We ran HSE06 hybrid DFT on NaAgBi2S4 (space group C2) and found that its calculated lowest direct bandgap is 2.02 eV.